First-principles data

low-density amorphous InGaZnO4 (4.75 g/cm³), O atom (bonded to 2 In and 1 Ga; 2.82 Å from the defect) at an O vacancy (charge 0; the missing O was bonded to 2 In and 1 Ga; nearest metals Ga at 1.4 Å, In at 1.7 Å, In at 2.3 Å, Ga at 3.3 Å and Zn at 3.8 Å) / r2SCAN (remark: not checked against measurements; a learned potential made the glass; with the core hole its sign may differ) / initial-state O 1s binding energy relative to the average for oxygen in the defect-free film -0.08 eV / initial-state chemical shift of the O 1s XPS binding energy from the same atom's defect-free value 0.08 eV